{"compound": "TiSiC2", "space_group": "P3m1, trigonal", "system": "Al-for-Ti substitution, 1 in 9", "method": "rSCAN", "remark": "doubtful: it includes the strain energy of another functional's geometry", "substitution energy [eV]": 1.54}
{"compound": "WMo3S8", "space_group": "P-6m2", "system": "Br substituting for S (site 4 of 4), 1 in 24", "method": "GGA-PBE", "remark": "doubtful: it includes the strain energy of another functional's geometry", "substitution energy [eV]": 2.01}
{"compound": "YSc2In2N5", "space_group": "R-3m", "system": "Pb substituting for In, 1 in 6", "method": "PET-OMat-S (machine-learned potential)", "substitution energy [eV]": 2.20}
{"compound": "W2B", "space_group": "I4/mcm", "system": "Fe substituting for W, under -2% of biaxial strain in the (001) plane, 1 in 16", "method": "PET-OMat-S (machine-learned potential)", "substitution energy [eV]": 0.03}
{"compound": "In5PAs4", "space_group": "Cm", "system": "Ge substituting for As (site 1 of 4), 1 in 12", "method": "DFT-LDA", "remark": "doubtful: it includes the strain energy of another functional's geometry", "substitution energy [eV]": 1.11}
{"compound": "SnGe2", "space_group": "P3m1", "system": "Al substituting for Ge (next to 4 Sn), 1 in 16", "method": "LDA+SOC", "remark": "doubtful: it includes the strain energy of another functional's geometry", "substitution energy [eV]": 0.44}
{"compound": "Sc2Sr2CAs2", "space_group": "P-6m2, hexagonal", "system": "N-for-C substitution, 1 in 4", "method": "GGA-PBEsol", "substitution energy [eV]": -2.94}
{"compound": "pyrite-type RuTe2", "system": "Bi-for-Ru substitution, 1 in 8", "method": "GGA-PBE", "remark": "doubtful: it includes the strain energy of another functional's geometry", "substitution energy [eV]": 1.92}
{"compound": "YNaF4", "space_group": "R-3m, rhombohedral", "system": "Ti-for-Y substitution, 1 in 4", "method": "GGA-PBE", "remark": "doubtful", "substitution energy [eV]": 3.79}
{"compound": "SiZrO4", "space_group": "I-4m2, tetragonal", "system": "Ta-for-Zr substitution, under -3.6% of biaxial strain in the (001) plane (on the ordered crystal's own axes), 1 in 5", "method": "vdW-DF-C09", "remark": "doubtful: it includes the strain energy of another functional's geometry", "substitution energy [eV]": 3.03}
{"compound": "GaIn3Se3S", "space_group": "P3m1, trigonal", "system": "N-for-S substitution, under -3% of biaxial strain in the (0001) plane (on the ordered crystal's own axes), 1 in 4", "method": "MACE-MPA-0 (machine-learned potential)", "remark": "doubtful: it includes the strain energy of another functional's geometry", "substitution energy [eV]": 2.34}
{"compound": "AlInCu2O4", "space_group": "P-1, triclinic", "system": "Pb-for-Al substitution, 1 in 4", "method": "PET-OMat-S (machine-learned potential)", "substitution energy [eV]": 5.14}